Computed values

compound & space group & functional & result \\
\hline
ScMg5In6 & Immm & r2SCAN meta-GGA & plasma frequency 5.91 eV; RMS Fermi velocity 8.76 ×10⁵ m/s; bulk resistivity × electron mean free path 13.0 ×10⁻¹⁶ Ω m²; lowest Drude plasma frequency 5.63 eV; highest plasma frequency ω$_p$ in any direction 6.18 eV; electrical resistivity times electron mean free path (ρ·λ) for transport along the best axis 12.2 ×10⁻¹⁶ Ω m² \\
Li6CuF8 & I4/mmm & r2SCAN+U & mean net atomic charge of Li from Bader analysis 0.92 e; mean net atomic charge of Cu from Bader analysis 1.38 e; mean net atomic charge of F from Bader analysis -0.86 e \\
RbTmP$_4$O$_{12}$ & No. 14 & r2SCAN meta-GGA & energy separation between the two highest valence bands 0.00 eV \\
Rb2PtC2 & P-3m1 & r2SCAN meta-GGA & closest C–C contact distance 1.27 angstrom; shortest Pt–C distance 1.97 angstrom; shortest Rb–C distance 3.16 angstrom \\
VIrP & No. 62 & r2SCAN meta-GGA & V-projected spin moment magnitude from a calculation with spin-orbit coupling 1.71 Bohr magnetons \\
Sc$_2$Cu$_4$Zn$_5$ & No. 69 & r2SCAN meta-GGA & mean net atomic charge of Sc from Bader analysis 1.60 e; mean net atomic charge of Cu from Bader analysis -0.56 e; mean net atomic charge of Zn from Bader analysis -0.19 e \\
Na3PaGe2Se6 & C2/m & r2SCAN+rVV10 shifted to the HSE06 gap & zero-frequency electronic refractive index 2.81; high-frequency dielectric constant 7.89; index of refraction at 589 nm 3.17; long-wavelength Δn 0.401; optical birefringence at 589 nm 0.625; optical absorption edge at 1 μm⁻¹ (direct transitions only) 2.34 eV \\
LaPtI & No. 164 & r2SCAN+rVV10 shifted to the HSE06 gap & zero-frequency electronic refractive index 3.49; high-frequency dielectric constant 12.2; index of refraction at 589 nm 2.41; long-wavelength Δn 0.911; optical birefringence at 589 nm 0.387; optical absorption edge at 1 μm⁻¹ (direct transitions only) 1.51 eV \\